Simulation summary

The etch step (*O)3Si(OH) + H2O(g) → (*O)2Si(OH)2 + *OH (H2O breaking the Si-O back bond) on amorphous SiO2 surface with 4.1 OH nm⁻² (site with one Si atom initially bonded to four O atoms (1.59, 1.61, 1.64, 1.65 Å), 1.45 nm² surface cell) was studied in RPBE//r2SCAN+rVV10 (remark: not checked against measurements; one patch of a glass that a learned potential made; one site of one small amorphous model; the surface is metastable, as it has a lower form), where its adsorption energy before reaction (negative if bound) equals -0.44 eV, its energy of the product relative to the separated reactants equals -0.88 eV and its best-site reaction energy, ΔEr, with the separated reactants as the zero of energy equals -1.04 eV.

The reaction Si-H* + Hf(NEtMe)4 → Si-Hf(NEtMe)3* + HNEtMe (ligand exchange on a hydrogen-ended surface) on Si(111), with one H on each top Si atom (1.15 nm² cell) was studied in HSE06-D3(BJ)//r2SCAN+rVV10 with a ωB97M-V cluster correction (remark: not checked against measurements), where its adsorption energy before reaction (negative if bound) equals -0.86 eV, its ΔE_rxn from the separated reactants to the separated products equals -0.10 eV, its product-complex energy relative to the separated reactants (products adsorbed, not yet desorbed) equals -0.46 eV and its desorption energy of the gas-phase product equals 0.36 eV.